Simulation summary

formula & case & method & remark & C_Q(¹¹⁵In) [MHz] & EFG asymmetry parameter η \\
\hline
amorphous InGaZnO4 of low density (5.53 g/cm³) & In atom (bonded to 5 O; 3.70 Å from the defect) at interstitial H (charge -1; as H on metal; nearest metals Zn at 1.6 Å, Zn at 1.7 Å, Zn at 2.9 Å, Zn at 3.1 Å and In at 3.3 Å) & r²SCAN & such values missed their lab check, which had only other elements; a learned potential made the glass; usually not the lowest form at this charge & 284 & 0.04 \\